PBE run on Al2PSb (R3m) finished: maximum zone-centre phonon frequency ω_max of the modelled cell = 404.0 cm⁻¹
HSEsol run on rhombohedral BiFeO3 (R3c), Mn substituting for Fe, 1 in 6 finished: calculated HOMO-LUMO energy gap ΔE_HL = 1.831 eV, net spin magnetization integrated over the cell = 1 μ_B, maximum local spin moment = 4.106 μ_B
vdW-DF2 run on Rb3NbO8 (I-42m), P on the O site (P(O)) (site 1 of 2), 1 in 16 finished: net spin magnetization integrated over the cell = 1 μ_B, maximum local spin moment = 0.712 μ_B
LDA run on gallium arsenide, (110)-oriented film, about 10 Å thick finished: conduction band minimum below the vacuum level = 4.38 eV
PBE run on TiHfCN (R3m), (11-20) slab, 4.7 Å film finished: average nearest-neighbor distance ⟨d_NN⟩ = 2.104 Å, film thickness t from the outermost nuclear positions = 3.241 Å, shortest interatomic distance d_min = 2.067 Å
PBE run on RuNi2Si6 (I4/mmm), (100) surface, 3.9 Å film finished: average nearest-neighbor distance ⟨d_NN⟩ = 2.334 Å, film thickness t from the outermost nuclear positions = 2.589 Å, shortest interatomic distance d_min = 2.311 Å
PBE+D3 run on GaAlS3 (C2/m), (001) slab, 6.8 Å film finished: calculated minimum vertical band gap = 2.308 eV
LDA run on quartz-type germanium dioxide, (0001) slab, 5.8 Å film (remark: doubtful: it includes the strain energy of another functional's geometry) finished: surface energy σ = 1.87 J/m^2
LDA run on AlGaAs2 (Cm) finished: a-axis lattice constant = 14.78 Å, unit-cell edge length b = 3.975 Å, lattice parameter c = 6.876 Å, crystal density = 4.580 g cm⁻³, average nearest-neighbor distance ⟨d_NN⟩ = 2.436 Å, β (conventional cell) = 117.7 °
HSE06 run on GaAlNP (P3m1), (11-20) slab, 6.9 Å film finished: conduction band minimum below the vacuum level = 3.30 eV
PBEsol run on platinum dialuminide (I4/mmm), under +1% of biaxial strain in the (001) plane finished: mean density of states in a window of roughly ±0.4 eV centred on E_F = 0.405 states/eV per atom
PBE+D3(BJ) run on Si5C3Ge2 (Cm) (remark: doubtful: it includes the strain energy of another functional's geometry) finished: ΔH_f = 0.16 eV/atom
PBEsol run on TiCrC2 (R-3m), (11-20) slab, 7.3 Å film finished: mean density of states in a window of roughly ±0.2 eV centred on E_F = 0.568 states/eV per atom
r2SCAN run on yttrium dodecaboride (Fm-3m), (001) slab, 7.5 Å film (remark: doubtful: it includes the strain energy of another functional's geometry) finished: surface energy σ = 3.99 J/m^2
PBEsol run on PtNiGe2 (Pmc2_1), (010) slab, 17.9 Å film finished: workfunction = 4.80 eV
LAK run on LaBC (I4mm), Ba on the La site (Ba(La)), 1 in 8 finished: mean density of states in a window of roughly ±0.4 eV centred on E_F = 0.353 states/eV per atom